Calculated properties

Within PBEsol, SrCu3S3O in Pm (remark: doubtful: the cell and its end members may not have kept one structure) is found to have an energy of mixing ΔE_mix (reference states: SrCu₃O₄ and SrCu₃S₄, both in space group Cmmm) of 37.10 meV/atom.